{"compound": "a-InGaZnO (In:Ga:Zn = 2:1:2)", "system": "H atom (of a hydroxyl; nearest O at 0.979 and 1.97 Å; its O has Zn at 1.93 Å (which has 4 O), Zn at 2.07 Å (4 O), In at 2.43 Å (5 O)) at interstitial H (charge +1; as a hydroxyl; nearest metals Zn at 2.4 Å, Zn at 2.5 Å, In at 2.8 Å, Ga at 3.0 Å and In at 3.1 Å)", "method": "r2SCAN", "remark": "such values missed their lab check, which had only other elements; a learned potential made the glass", "quadrupolar coupling C_Q(²H) [MHz]": 0.256, "quadrupolar asymmetry parameter ηQ": 0.07}
{"compound": "gas-phase dissociative ionization e⁻ + SiMe2(NEtMe) → SiMe2⁺ + NEtMe + 2 e⁻", "method": "r²SCAN-D4//ωB97X-D3(BJ)", "remark": "not checked against measurements", "thermodynamic energy threshold E_thr at 0 K [eV]": 10.43}
{"compound": "perfect crystal of fcc Cu", "system": "pulled normal to (310) at 0 K with the lateral lattice held and no shear, in its smallest cell, which allows no slip", "method": "PBEsol", "remark": "not checked against measurements", "highest normal stress reached in ideal tensile deformation [GPa]": 24.9}
{"compound": "the CsCl-type RuAl(110) / C54 TiSi2(001) junction", "system": "listed from the bottom up, matched at 8:5 surface cells, strained by up to 1.1%, each crystal's close-packed rows turned from the last one's by 24°, with a the shortest axis and c the longest", "method": "r2SCAN", "remark": "an idealized interface", "area-normalized net Bader charge of the bottom RuAl slab [e/nm²]": -3.1, "net Bader charge per unit area on the top TiSi2 [e/nm²]": 3.1}
{"compound": "Ca3AuN", "space_group": "Pm-3m", "system": "r2SCAN structure", "method": "r²SCAN+SOC + Boltzmann transport with a constant mean free path", "remark": "the same calculation in r2SCAN missed its lab check; the mean Hall coefficient's sign depends on the scattering that is assumed", "ordinary Hall coefficient R0 in the weak-field limit at 295 K (negative for electron-like carriers) [×10⁻¹⁰ m³/C]": -4.35}
{"compound": "GaN with 16.7% cation-site Gd doping in the layered-hexagonal (h-BN-type) phase, layers held planar", "system": "no applied stress, one SQS realization with cell contents Ga40Gd8N48", "method": "r2SCAN", "remark": "not checked against measurements", "energy relative to the wurtzite phase [meV per formula unit]": 380.6}
{"compound": "the gas-phase reaction WCl6 + H2 → WHCl5 + HCl", "method": "PBE0-D3(BJ)", "remark": "not checked against measurements", "single-step enthalpy barrier at 298 K from separated reactants [kJ mol⁻¹]": 120.1, "ΔS‡ (298 K, 1 bar), one step, relative to separated reactants [J/(mol K)]": -105}
{"compound": "non-crystalline La2O3", "system": "reaction La-O + HF → La-F + H-O of one molecule with one La-O bond, at one 2.46 Å bond picked as typical, with the attacked La bonded to 7 O, and the leaving O to 4 La at angles of 104°, 106° and 135° to the bond, in the product", "method": "r²SCAN+rVV10", "remark": "a learned potential made the glass; other bonds change too; the molecule falls apart with no barrier", "d(La–O) between the attacked and leaving atoms [angstrom]": 3.09, "r(La_attacked–F_molecule) [angstrom]": 2.62, "distance between the F of the molecule and the transferred H [angstrom]": 1.60, "distance between the leaving-group oxygen and the transferring hydrogen [angstrom]": 0.98}
{"compound": "TiO2:Al (rutile, 2 Al_Ti + 1 V_O in 16 f.u.)", "system": "lowest-energy config. found, (101) film strained to match RuO2, s.g. P1, ideal rutile axes, monodomain, 0 K, const. strain", "method": "LDA", "remark": "the same calculation in r2SCAN+rVV10 missed its lab check; the rutile cell can't hold a distortion that may lower it; functionals disagree over twofold along one direction; for one orientation of the dopants; the cell is polar, so this may be a frozen ferroelectric's response; undoped rutile TiO2 comes out much too soft", "smallest eigenvalue of the static dielectric tensor": 56.1, "intermediate principal static relative permittivity": 81.4, "largest principal static dielectric constant": 278}
{"compound": "gas-phase reaction MoO2Br2 + SiF(OSiH3)3 → MoO2BrF + SiBr(OSiH3)3", "system": "second reactant: a molecular model of a fluoride; surface modeled: silica", "method": "PBE0-D3(BJ)//ωB97X-D3(BJ)", "remark": "not checked against measurements", "H(products) − H(reactants) at 298 K [kJ mol⁻¹]": 63.6}
{"compound": "dried amorphous SiO2, with strained, exposed Si and 1.4 free OH per nm²", "system": "MoCl5 adsorbed on a full inhibitor layer of aniline (bound by aniline → C6H6N* + H*; 1.4 per nm²), 1.45 nm² cell", "method": "HSE06-D3(BJ)//r²SCAN+rVV10", "remark": "not checked against measurements; one patch of a glass that a learned potential made; the slab has a lower form", "adsorption energy for molecular (undissociated) adsorption, negative if favorable [eV]": -1.09}
{"compound": "reaction HCl* + O* → OH* + Cl* on Al-terminated θ-CuAl2(001)", "method": "harmonic transition-state theory on r²SCAN+rVV10//rev-vdW-DF2", "remark": "the same calculation in rev-vdW-DF2 missed its lab check on barriers; no saddle, as the path falls straight to the products", "base-10 logarithm of the per-site forward rate constant in s⁻¹ at 200 °C and unit coverages": 12.9, "base-10 logarithm of the per-site forward rate constant in s⁻¹ at 300 °C and unit coverages": 12.7, "base-10 logarithm of the per-site forward rate constant in s⁻¹ at 400 °C and unit coverages": 12.6}
{"compound": "TiTaN2 (titanium tantalum nitride)", "space_group": "No. 141", "system": "Li_i defect, ordered alloy", "method": "r2SCAN", "QTAIM atomic charge q(Li) [e]": 0.79, "local magnetic moment on Li [μ_B]": 0.0, "Ω_rel [Å3]": 9.9, "shortest lithium-nitrogen distance [angstrom]": 1.79, "shortest lithium-titanium distance [angstrom]": 2.14, "shortest lithium-tantalum distance [angstrom]": 2.24}
{"compound": "uptake of H⁺ and Cl⁻ ions by the [SbCl(OH)3]⁻ anion in aqueous medium to form [SbCl2(OH)2]⁻ plus H2O", "method": "r²SCAN-D4/SMD//B3LYP-D4 with 12 explicit outer waters", "remark": "not checked against measurements, and ωB97M-V/SMD's mean absolute error on binding constants is 1.8 log units", "log K at 25 °C": 1.3}
{"compound": "monoclinic hafnia", "system": "P_O defect, charge -1, on the O site with 3 Hf at 2.04 to 2.14 Å, atom: P with 5 Hf at 2.38 to 3.06 Å and 8 O at 2.72 to 3.07 Å, part of the defect", "method": "r2SCAN", "P Bader charge q (ground state) [e]": -1.33}
{"compound": "melt-quenched amorphous InGaZnO4 (quench rate 3 K/ps)", "system": "Zn atom (bonded to 5 O at 2.00 to 2.27 Å), quenched structure 4, no defects", "method": "LAK on r²SCAN geometries", "remark": "such values missed their lab check; a learned potential made the glass", "C_Q(⁶⁷Zn) [MHz]": -20.5}